formula & method & result \\
\hline
cubic Ar(110) deposited on hexagonal ZnO(11-20) & r²SCAN+rVV10 & work of separation 0.15 J/m²; shortest distance across 2.89 Å; interface dipole -0.68 eV \\
P-3m1 SiTe2(0001) on R-3c AlF3(10-11) & r²SCAN+rVV10 & shortest distance across 3.20 Å; interface dipole -0.23 eV \\